Simulation summary

When Ga<sub>2</sub>CuAgO<sub>4</sub> (P-6m2) is calculated with r2SCAN meta-GGA, the elastic constant (C11) is 260 GPa, the elastic constant (C12) is 93.6 GPa, the elastic constant (C13) is 92.1 GPa, the elastic constant (C33) is 480 GPa and the elastic constant (C44) is 18.6 GPa.
When Co<sub>4</sub>B<sub>6</sub>O<sub>13</sub> (I-43m) is calculated with r²SCAN+U and HSE06, the static dielectric constant is 7.0.
We ran r²SCAN+rVV10 and r²SCAN on Ba<sub>3</sub>Sb<sub>2</sub>S<sub>7</sub> (C2/c) and found that its electron Frohlich coupling is 2.08, its electron polaron binding is 56 meV, its electron polaron mass is 1.2 m_e, its hole Frohlich coupling is 4.13, its hole polaron binding is 116 meV and its mean longitudinal polar phonon is 26 meV.
When Cu<sub>2</sub>BaO<sub>4</sub> (I4<sub>1</sub>/a) is calculated with r2SCAN meta-GGA, the vibrational free energy (50 K) is 63 meV/atom, the vibrational free energy (100 K) is 61 meV/atom, the vibrational free energy (200 K) is 50 meV/atom, the vibrational free energy (298 K) is 32 meV/atom, the vibrational free energy (600 K) is -61 meV/atom and the vibrational free energy (1000 K) is -240 meV/atom.